Simulation summary

[ωB97M-V//ωB97X-D3(BJ)] gaseous MoBr4, name: molybdenum tetrabromide (remark: the singlet is spin-contaminated, so the true gap is probably about twice this): electronic energy difference (singlet minus triplet) = 0.32 eV
[r2SCAN-D4//ωB97X-D3(BJ)] gaseous WF3⁻, triplet, anion of: tungsten trifluoride (remark: the singlet is spin-contaminated, so the true gap is probably about twice this): electronic energy difference (singlet minus triplet) = 0.27 eV
[r2SCAN-D4//ωB97X-D3(BJ)] gaseous SnMe⁻, triplet, anion of: methyltin (remark: the singlet is spin-contaminated, so the true gap is probably about twice this): electronic energy difference (singlet minus triplet) = 0.19 eV
[r2SCAN-D4//ωB97X-D3(BJ)] gaseous Si(NHMe)⁻, triplet, anion of: (methylamido)silicon (remark: a ground state's spin is unsure; the ion is at best metastable): electronic energy difference (singlet minus triplet) = 0.06 eV
[B2GP-PLYP-D3(BJ)//ωB97X-D3(BJ)] gaseous TiH2F⁻, triplet, anion of: fluorodihydridotitanium (remark: the singlet is spin-contaminated, so the true gap is probably about twice this): electronic energy difference (singlet minus triplet) = 0.26 eV
[B2GP-PLYP-D3(BJ)//ωB97X-D3(BJ)] gaseous MoOF2, name: difluorooxomolybdenum (remark: the singlet is spin-contaminated, so the true gap is probably about twice this): electronic energy difference (singlet minus triplet) = 0.26 eV
[ωB97M-V//ωB97X-D3(BJ)] gaseous TiEtCl2⁻, triplet, rearranged, anion of: dichloro(ethyl)titanium (remark: the singlet is spin-contaminated, so the true gap is probably about twice this): electronic energy difference (singlet minus triplet) = 0.23 eV
[r2SCAN-D4//ωB97X-D3(BJ)] gaseous WCl2(OH)⁻, triplet, anion of: dichloro(hydroxo)tungsten (remark: the singlet is spin-contaminated, so the true gap is probably about twice this; a ground state's spin is unsure): electronic energy difference (singlet minus triplet) = 0.27 eV
[PBE0-D3(BJ)//ωB97X-D3(BJ)] gaseous NiCl2(thf), name: dichloro(tetrahydrofuran)nickel (remark: the singlet is spin-contaminated, so the true gap is probably about twice this): electronic energy difference (singlet minus triplet) = 0.56 eV
[PBE0-D3(BJ)//ωB97X-D3(BJ)] gaseous SnCp⁻, triplet, rearranged, anion of: (cyclopentadienyl)tin (remark: the singlet is spin-contaminated, so the true gap is probably about twice this): electronic energy difference (singlet minus triplet) = 0.21 eV
[ωB97M-V//ωB97X-D3(BJ)] gaseous TaMeCl2, name: dichloro(methyl)tantalum (remark: the singlet is spin-contaminated, so the true gap may differ much; a ground state's spin is unsure): electronic energy difference (singlet minus triplet) = -0.02 eV
[PBE0-D3(BJ)//ωB97X-D3(BJ)] gaseous NHF⁻, triplet, in loosely held pieces, anion of: fluorohydridonitrogen: electronic energy difference (singlet minus triplet) = 0.42 eV
[ωB97M-V//ωB97X-D3(BJ)] gaseous PtF2, name: platinum difluoride (remark: the singlet is spin-contaminated, so the true gap is probably about twice this): electronic energy difference (singlet minus triplet) = 0.37 eV
[B2GP-PLYP-D3(BJ)//ωB97X-D3(BJ)] gaseous RuF(CO)⁻, triplet, anion of: carbonylfluororuthenium (remark: the singlet is spin-contaminated, so the true gap is probably about twice this): electronic energy difference (singlet minus triplet) = 0.28 eV
[r2SCAN-D4//ωB97X-D3(BJ)] gaseous ZrCpCl2⁻, triplet, anion of: dichloro(cyclopentadienyl)zirconium (remark: a ground state's spin is unsure): electronic energy difference (singlet minus triplet) = 0.18 eV
[PBE0-D3(BJ)//ωB97X-D3(BJ)] gaseous Nb(NtBu)Br2⁻, triplet, anion of: dibromo(tert-butylimido)niobium (remark: the singlet is spin-contaminated, so the true gap may differ much): electronic energy difference (singlet minus triplet) = 0.21 eV